## single Zn atom adsorbed at the B step edge (triangular microfacet) of Au(111)
r2SCAN+rVV10 results
distance to the closest Au atom at the foot of the step: 2.53 Å
qB at the foot of the step: 0.55 e
Hirshfeld spin moment, absolute value, at the step's foot: 0.00 Bohr magnetons